Calculated properties

Q: What does r²SCAN give for AgAu5In4Sb4 [P-1]?
A: The density of states within about 0.4 eV of the Fermi energy is 0.367 states/eV per atom.

Task: estimate the rev-vdW-DF2 result for ZrTiPd [P4/mmm] (remark: doubtful: it includes the strain energy of another functional's geometry).
Answer: formation energy -0.46 eV per atom

Q: What does HSE06 give for Pb substituting for Ta (Pb(Ta)) (site 1 of 3) in TiTaC2 [P4mm] (substituted fraction x = 1/12)?
A: The substitution energy is 9.21 eV.

Task: estimate the HSE12s result for the (11-20) surface of Pd2NiGe4 [R-3m] (3.9 Å film).
Answer: density of states within about 0.2 eV of the Fermi energy 0.335 states/eV per atom

Q: What does PBEsol+SOC give for a neutral vacancy on the O sublattice (V(O)) in CoGaB2O6 [R-3] (40-site supercell)?
A: The net spin magnetization integrated over the cell is 13.93 Bohr magnetons, the maximum spin magnetic moment on a single atom is 2.817 Bohr magnetons and the highest atom-resolved orbital moment m_L in absolute value is 0.291 Bohr magnetons.

Q: What does r²SCAN give for Co6BSnPb [F-43m]?
A: The bulk modulus B is 132 GPa.

Q: What does r2SCAN+D4 give for Sb substituting for Te (Sb(Te)) (site 3 of 5) in a sheet of In2Ga4Te5Se (substituted fraction x = 1/15) (remark: doubtful)?
A: The E_vac − E_F is 5.26 eV.

Q: What does r2SCAN+D3(BJ) give for a sheet of Hf3ZrS8 [R-3m] (2 layers)?
A: The calculated direct gap E_g,dir is 1.447 eV.

Task: estimate the PBEsol result for a (100) slab of Pt2NiZn [I4/mmm] (5.8 Å slab).
Answer: surface energy σ 2.12 J/m2

Q: What does vdW-DF2 give for a neutral vacancy on the Fe sublattice (V(Fe)) (next to 8 Fe, 2 Ni, 1 Pd and 1 Pt) in Fe9PtPdNi [Pm] (24-site supercell)?
A: The density of states within about 0.4 eV of the Fermi energy is 1.407 states/eV per atom, the spin polarization around the Fermi energy is -17.84 %, the net spin magnetization integrated over the cell is 44.73 Bohr magnetons and the maximum spin magnetic moment on a single atom is 2.521 Bohr magnetons.

Task: estimate the HSE06 result for a neutral vacancy on the Ge sublattice (V(Ge)) (next to 2 Si and 2 Sn) in Sn5Ge4Si3 [Pm] (24-atom supercell, elemental reference states) (remark: doubtful: it includes the strain energy of another functional's geometry).
Answer: formation energy E_f 1.76 eV

Task: estimate the HSE12s result for a (100) slab of Sc5AsSe5 [C2/m] (5.7 Å slab).
Answer: density of states within about 0.2 eV of the Fermi energy 0.263 states/eV per atom